Calculated properties

Compound, Symmetry, Case, Theory, Result
LiBrF6, R-3m, -, DFT-HSE06, theoretical band gap 4.80 eV
MnB4, Pnnm, +2% biaxial strain in the (100) plane, PBEsol+DMFT, largest lasting moment of a d shell in the paramagnet 0.493 μB; largest instantaneous moment of a d shell 1.808 μB; mass enhancement of the quasiparticles 2.058